{"formula": "BaGa4", "sg": "I4/mmm", "case": "(100) surface, 6.8 Å film", "xc": "HSE06", "computed E_g [eV]": 0.0}
{"formula": "ordered In0.75Ga0.25P0.25As0.75 (11-20)", "sg": "P3m1", "case": "film thickness 4.2 Å", "xc": "HISS", "computed minimum vertical band gap [eV]": 2.699}
{"formula": "Bi2Cl2MgMnS4 (010)", "sg": "C2/m", "case": "film thickness 5.7 Å", "xc": "r2SCAN+rVV10", "remark": "not the ground state; doubtful: it includes the strain energy of another functional's geometry", "specific surface energy [J/m²]": 0.8}
{"formula": "ordered Zn0.2Hg0.8Se0.2Te0.8", "sg": "P1", "xc": "Stillinger-Weber (force field)", "atomic volume [Å3/atom]": 31}
{"formula": "NbAu2", "sg": "P6/mmm", "case": "Ti substituting for Au, 1 in 18", "xc": "vdW-DF-C09", "remark": "doubtful: it includes the strain energy of another functional's geometry", "energy of substitution [eV]": 0.4}
{"formula": "CuS2Se3Y6 (010)", "sg": "C2/m", "case": "film thickness 11.9 Å", "xc": "r2SCAN", "work function φ [eV]": 2.6}
{"formula": "Ni2GaP", "sg": "P21/c", "case": "(001) surface, 7.8 Å film", "xc": "BEEF-vdW", "work function φ [eV]": 4.8}
{"formula": "BiGe2Te3Y6", "sg": "C2/m", "case": "neutral yttrium-site vacancy (next to 3 Ge and 3 Te), cell size N_atoms = 36", "xc": "HSE06", "mean density of states in a window of roughly ±0.4 eV centred on E_F [states/eV per atom]": 0.172}